## tetragonal MoGeSi (I4mm, #107)
PET-OMat-S (machine-learned potential) results
lowest optical phonon at the zone centre (negative if imaginary): 186.6 cm⁻¹

## tetragonal niobium phosphide (I4₁md, #109), -0.75% equibiaxial strain in (100)
PBEsol results
lowest optical phonon at the zone centre (negative if imaginary): 186.3 cm⁻¹

## tetragonal lithium tantalate (P4/mbm, #127)
PBE results
lowest optical phonon at the zone centre (negative if imaginary): -208.3 cm⁻¹
mean electronic relative permittivity: 5.401
long-wavelength refractive index (mean over directions): 2.324
birefringence (extraordinary less ordinary index): 0.000
lab value: LiTaO3 (R3c): electronic permittivity 4.73 (single crystal, at 500 nm, in the basal plane, square of index near 500 nm, not long-wavelength limit), refractive index 2.14 (single crystal), size of the birefringence 0.002 (stoichiometric, negative sign)

## PbFI, sheet, +0.75% biaxial strain in its plane
SevenNet-l3i5 (machine-learned potential) results
lowest optical phonon at the zone centre (negative if imaginary): 33.18 cm⁻¹

## trigonal ScGaCu₂O₄ (P3̄m1, #164)
PBEsol results
lowest optical phonon at the zone centre (negative if imaginary): 42.96 cm⁻¹
mean electronic relative permittivity: 6.064
long-wavelength refractive index (mean over directions): 2.462

## tetragonal Ti₂PbSrO₆ (I4̄2m, #121)
PBEsol results
lowest optical phonon at the zone centre (negative if imaginary): -112.2 cm⁻¹

## NaMgSb (P4/nmm), -1.2% biaxial strain in the (001) plane
PBE results
lowest optical phonon at the zone centre (negative if imaginary): 73.11 cm⁻¹

## B3N2P (P63/mmc)
rVV10 results
lowest optical phonon at the zone centre (negative if imaginary): -369.9 cm⁻¹

## SiGe (R-3m), -0.5% biaxial strain in the (0001) plane
PET-MAD-S 1.6 (machine-learned potential) results
lowest optical phonon at the zone centre (negative if imaginary): 81.17 cm⁻¹

## tetragonal KCsF₂ (P4/mmm, #123), using the CsRbF₂ cell parameters
PBE+D3 results
lowest optical phonon at the zone centre (negative if imaginary): 28.12 cm⁻¹

## orthorhombic NbPb₂LaO₆ (Pmm2, #25)
SevenNet-0+D3(BJ) (machine-learned potential) results
lowest optical phonon at the zone centre (negative if imaginary): -121.5 cm⁻¹

## tetragonal hafnium silicon selenide (P4/nmm, #129)
PBEsol results
lowest optical phonon at the zone centre (negative if imaginary): 96.42 cm⁻¹

## orthorhombic GeTiO₄ (Cmmm, #65)
PBE results
lowest optical phonon at the zone centre (negative if imaginary): 66.49 cm⁻¹

## BaCaSn2O6 (P4/mmm)
CHGNet 0.3.0 (machine-learned potential) results
lowest optical phonon at the zone centre (negative if imaginary): -166.5 cm⁻¹

## hexagonal CuLiS (P6₃/mmc, #194)
PBE results
lowest optical phonon at the zone centre (negative if imaginary): 49.12 cm⁻¹

## tetragonal WGeNi (I4mm, #107)
SevenNet-l3i5 (machine-learned potential) results
lowest optical phonon at the zone centre (negative if imaginary): 63.01 cm⁻¹

## rhombohedral ZrSi₅N₈ (R3̄m, #166)
GFN1-xTB (tight binding) results
lowest optical phonon at the zone centre (negative if imaginary): 154.3 cm⁻¹

## BeBrCl (Pbam), -2% uniaxial strain along [001]
PBE+D3(BJ) results
lowest optical phonon at the zone centre (negative if imaginary): 32.26 cm⁻¹
mean electronic relative permittivity: 2.872
long-wavelength refractive index (mean over directions): 1.695

## rhombohedral ZrFeO₃ (R3c, #161)
SevenNet-0 (machine-learned potential) results
lowest optical phonon at the zone centre (negative if imaginary): 108.4 cm⁻¹

## WC-type molybdenum phosphide
PBE results
lowest optical phonon at the zone centre (negative if imaginary): 396.2 cm⁻¹

## orthorhombic HfSnO₄ (Cmmm, #65), using the SnGeO₄ cell parameters
PBE results
lowest optical phonon at the zone centre (negative if imaginary): -127.4 cm⁻¹
mean electronic relative permittivity: 4.244

## La2CdS4 (Fd-3m)
MACE-MPA-0 (machine-learned potential) results
lowest optical phonon at the zone centre (negative if imaginary): 22.81 cm⁻¹

## tetragonal WGeO₄ (I4̄m2, #119)
PET-OMAD-S (machine-learned potential) results
lowest optical phonon at the zone centre (negative if imaginary): 21.32 cm⁻¹

## cubic barium titanate, +1% strain along the [110] axis, no transverse cell relaxation
PBEsol results
lowest optical phonon at the zone centre (negative if imaginary): -223.1 cm⁻¹

## tetragonal Ni₃Pt₂RuSi₆ (P4mm, #99)
SevenNet-l3i5 (machine-learned potential) results
remark: doubtful: it relaxed to a cell whose proportions differ from the given one's by over 8%
lowest optical phonon at the zone centre (negative if imaginary): 36.35 cm⁻¹

## tetragonal aluminum niobate (P4̄m2, #115)
SevenNet-0 (machine-learned potential) results
lowest optical phonon at the zone centre (negative if imaginary): -92.16 cm⁻¹

## HfZrTi2S8 (P422)
MACE-MPA-0 (machine-learned potential) results
lowest optical phonon at the zone centre (negative if imaginary): -93.48 cm⁻¹

## monoclinic Ni₂Co₃Si₁₀ (C2/m, #12)
MACE-MPA-0 (machine-learned potential) results
lowest optical phonon at the zone centre (negative if imaginary): 110.3 cm⁻¹

## rhombohedral AlIn₃P₂Sb₂ (R3m, #160)
SevenNet-l3i5+D3(BJ) (machine-learned potential) results
lowest optical phonon at the zone centre (negative if imaginary): 23.65 cm⁻¹

## γ-indium monoselenide (R3m, #160)
PBE+D3(BJ) results
lowest optical phonon at the zone centre (negative if imaginary): 38.42 cm⁻¹

## trigonal ZnCdSe₂ (P3m1, #156)
MACE-MPA-0 (machine-learned potential) results
lowest optical phonon at the zone centre (negative if imaginary): 41.11 cm⁻¹

## orthorhombic HfSi₃O₈ (Cmmm, #65)
PBEsol results
lowest optical phonon at the zone centre (negative if imaginary): 55.68 cm⁻¹